Be4S5 (C2/c)
functional: r2SCAN
density: 2.37 g/cm3
E_hull (compound itself excluded from the hull): 106 meV atom⁻¹
atomization energy per atom: 4.31 eV per atom

Y4Mg3In14Sn3N24 (P3, #143)
functional: HSEsol
density: 6.39 g/cm3
E_hull (compound itself excluded from the hull): 51 meV atom⁻¹

K4AgTe3 (I4/mcm, #140)
functional: r²SCAN+rVV10
density: 4.14 g/cm3
E_hull (compound itself excluded from the hull): -8 meV atom⁻¹
atomization energy per atom: 2.80 eV per atom
N(EF): 0.28 per eV per atom

Ag3Pb2Ge3As6 (I-43m)
functional: r2SCAN
density: 7.08 g/cm3
E_hull (compound itself excluded from the hull): 5 meV atom⁻¹
atomization energy per atom: 3.14 eV per atom

Cu3Sc2InO6 (P63/mcm, #193)
functional: r²SCAN+U
density: 5.19 g/cm3
E_hull (compound itself excluded from the hull): 25 meV atom⁻¹

LiIn3GaP3TeS (P2, #3)
functional: r²SCAN+rVV10
density: 4.50 g/cm3
E_hull (compound itself excluded from the hull): 34 meV atom⁻¹
atomization energy per atom: 3.47 eV per atom

La17Sc15O48 (P-1, #2)
functional: r2SCAN
density: 5.82 g/cm3
E_hull (compound itself excluded from the hull): 21 meV atom⁻¹
atomization energy per atom: 7.10 eV per atom

Cu2ZrIn (Fm-3m, #225)
functional: r²SCAN+rVV10
density: 8.60 g/cm3
E_hull (compound itself excluded from the hull): -31 meV atom⁻¹
atomization energy per atom: 4.51 eV per atom
N(EF): 0.31 per eV per atom

spinel MgRh2O4
functional: r2SCAN
density: 6.26 g/cm3
E_hull (compound itself excluded from the hull): -8 meV atom⁻¹
atomization energy per atom: 4.92 eV per atom

PbGeTe2 (R3m, #160)
functional: r²SCAN+rVV10
density: 7.29 g/cm3
E_hull (compound itself excluded from the hull): 47 meV atom⁻¹
atomization energy per atom: 3.27 eV per atom

Sr8Be2GeSi5B4O28 (P-4, #81)
functional: r2SCAN
density: 4.14 g/cm3
E_hull (compound itself excluded from the hull): 34 meV atom⁻¹
atomization energy per atom: 6.24 eV per atom

La4Sn3 (I-43d, #220)
functional: HSE06
density: 6.37 g/cm3
E_hull (compound itself excluded from the hull): -16 meV atom⁻¹

Sr6PbFe4O10Cl6 (P-4m2, #115)
functional: r²SCAN+U
density: 4.48 g/cm3
E_hull (compound itself excluded from the hull): 39 meV atom⁻¹

In3As2Te (P-3m1)
functional: r²SCAN+rVV10
density: 6.98 g/cm3
E_hull (compound itself excluded from the hull): 109 meV atom⁻¹
atomization energy per atom: 3.04 eV per atom
N(EF): 0.17 per eV per atom

Be2SnAs6 (C2/m, #12)
functional: r2SCAN
density: 4.88 g/cm3
E_hull (compound itself excluded from the hull): 49 meV atom⁻¹
atomization energy per atom: 3.26 eV per atom

GdTaRu2 (Fm-3m, #225)
functional: r2SCAN
density: 12.85 g/cm3
E_hull (compound itself excluded from the hull): 122 meV atom⁻¹
atomization energy per atom: 6.41 eV per atom
N(EF): 0.21 per eV per atom